Simulation summary

We ran r²SCAN on a (101)-oriented surface of CaB₂O₄ (calcium metaborate) [#4] and found that its surface energy is 0.97 J/m². When a (100)-oriented surface of LaNiGe₃ [#107] (without spin polarization) is calculated with r²SCAN, the surface energy is 0.92 J/m².